Calculated properties

## OH(ads) on Rh(211) (1.7 CH3C5H4/nm² preadsorbed), in-plane cell area 1.78 nm²
RPBE//rev-vdW-DF2 results
remark: the same calculation in rev-vdW-DF2 missed its lab check on clean surfaces; the layer has a lower arrangement that the search missed; the clean surface's cell may differ in width
ΔΔE_ads vs. clean surface (positive = weaker binding): -0.07 eV

## Ru(tmm)(CO)3 adsorbed on Ru(10-15) precovered with 8.9 CO per nm², 1.69 nm² cell, tmm: trimethylenemethane
optB88-vdW//rev-vdW-DF2 results
remark: the same calculation in rev-vdW-DF2 missed its lab check on clean surfaces; an adsorbed state may be short-lived; it may split as it lands
ΔΔE_ads vs. clean surface (positive = weaker binding): 2.06 eV

## SiH2I adsorbed on Co/Si-terminated CoSi(100) precovered with 3.2 Me-amd per nm², 1.56 nm² cell, Me-amd: N,N'-dimethylacetamidinate
optB88-vdW//rev-vdW-DF2 results
remark: the same calculation in rev-vdW-DF2 missed its lab check on clean surfaces; the layer has a lower arrangement that the search missed; the clean surface's cell may differ in width
ΔΔE_ads vs. clean surface (positive = weaker binding): 0.93 eV

## CH3CH2OH(ad) on an Ir(111) slab preloaded with 1.9 C5H4Et groups per nm², in-plane cell area 1.61 nm²
RPBE//rev-vdW-DF2 results
remark: the same calculation in rev-vdW-DF2 missed its lab check on clean surfaces; the clean surface's cell may differ in width; it binds differently on the clean surface
ΔΔE_ads vs. clean surface (positive = weaker binding): -0.15 eV

## Si2H6 adsorbed on Si-terminated IrSi(011) (axes b < a < c) precovered with 4.4 PF3 per nm², in-plane cell area 1.57 nm²
RPBE//rev-vdW-DF2 results
remark: the same calculation in rev-vdW-DF2 missed its lab check on clean surfaces; an adsorbed state may be short-lived; it may split as it lands; it binds differently on the clean surface
ΔΔE_ads vs. clean surface (positive = weaker binding): -0.13 eV

## CH3CH(CH3)OH(ad) on a Mo(110) slab preloaded with 2.3 C5H4Et groups per nm², in-plane cell area 1.75 nm²
optB88-vdW//rev-vdW-DF2 results
remark: the same calculation in rev-vdW-DF2 missed its lab check on clean surfaces; the clean surface's cell may differ in width
ΔΔE_ads vs. clean surface (positive = weaker binding): 0.32 eV

## Co(acac)2 adsorbed on Si-terminated CoSi2(111) precovered with 4.0 CH3 per nm², 1.49 nm² cell, acac: acetylacetonate
RPBE//rev-vdW-DF2 results
remark: the same calculation in rev-vdW-DF2 missed its lab check on clean surfaces; the surface itself rearranges; it binds differently on the clean surface
ΔΔE_ads vs. clean surface (positive = weaker binding): 0.90 eV

## Si3H8 on Si-terminated tetragonal MoSi2(112) with 2.4 (CH3)3CN nm⁻² preadsorbed, in-plane cell area 1.65 nm²
r2SCAN+rVV10//rev-vdW-DF2 results
remark: the same calculation in rev-vdW-DF2 missed its lab check on clean surfaces; the clean surface's cell may differ in width
ΔΔE_ads vs. clean surface (positive = weaker binding): 0.14 eV

## Al(C2H5)3 adsorbed on Al-terminated Al3Ta(110) precovered with 7.2 CH3 per nm², 1.4 nm² cell
optB88-vdW//rev-vdW-DF2 results
remark: the same calculation in rev-vdW-DF2 missed its lab check on clean surfaces; it may split as it lands; an adsorbed state may be short-lived; the layer has a lower arrangement that the search missed; it binds differently on the clean surface
ΔΔE_ads vs. clean surface (positive = weaker binding): 0.55 eV

## Ni(CO)4/NiAl(110) adsorption system (Al/Ni-terminated, 2.1 C2H5/nm² preadsorbed), in-plane cell area 0.94 nm²
optB88-vdW//rev-vdW-DF2 results
remark: the same calculation in rev-vdW-DF2 missed its lab check on clean surfaces; an adsorbed state may be short-lived
ΔΔE_ads vs. clean surface (positive = weaker binding): 0.11 eV

## Si2H6 adsorbed on Ni-precovered (15.6 nm⁻²) Si-terminated NiSi2(111), in-plane cell area 1.15 nm²
r2SCAN+rVV10//rev-vdW-DF2 results
remark: the same calculation in rev-vdW-DF2 missed its lab check on clean surfaces; the surface itself rearranges; an adsorbate has partly split; it binds differently on the clean surface
ΔΔE_ads vs. clean surface (positive = weaker binding): -3.04 eV

## Si2Cl6 adsorbed on I-precovered (5.2 nm⁻²) Si-terminated Mo3Si(110), in-plane cell area 1.35 nm²
r2SCAN+rVV10//rev-vdW-DF2 results
remark: the same calculation in rev-vdW-DF2 missed its lab check on clean surfaces; it binds differently on the clean surface
ΔΔE_ads vs. clean surface (positive = weaker binding): 0.05 eV

## Al(CH3)2 adsorbed on Al-terminated RuAl(100) precovered with 1.9 chd per nm², 1.61 nm² cell, chd: 1,3-cyclohexadiene
rev-vdW-DF2 results
remark: this method missed its lab check on clean surfaces; the program warned about an electronic state; the clean surface's cell may differ in width
ΔΔE_ads vs. clean surface (positive = weaker binding): -0.26 eV

## Sc(Me-amd)Cp2 adsorbed on Al/Sc-terminated Al3Sc(111) precovered with 6.9 CH3 per nm², 2.03 nm² cell, Me-amd: N,N'-dimethylacetamidinate
rev-vdW-DF2 results
remark: this method missed its lab check on clean surfaces; it binds differently on the clean surface
ΔΔE_ads vs. clean surface (positive = weaker binding): 0.57 eV

## SiH3SiHSiH3 adsorbed on Ni-terminated δ-Ni2Si(100) (axes b < a < c) precovered with 5.7 CO per nm², in-plane cell area 1.05 nm²
optB88-vdW//rev-vdW-DF2 results
remark: the same calculation in rev-vdW-DF2 missed its lab check on clean surfaces; the layer rearranges into a higher form than its reference, and a lower one may exist; an adsorbate has partly split; a bond is so stretched that an adsorbate may be little more than its pieces; an adsorbed state may be short-lived
ΔΔE_ads vs. clean surface (positive = weaker binding): 1.74 eV

## RhCl(CO)2 on Al/Rh-terminated RhAl(110) with 5.9 preadsorbed Cl atoms/nm², in-plane cell area 1.01 nm²
optB88-vdW//rev-vdW-DF2 results
remark: the same calculation in rev-vdW-DF2 missed its lab check on clean surfaces; an adsorbed state may be short-lived; it may split as it lands
ΔΔE_ads vs. clean surface (positive = weaker binding): 1.10 eV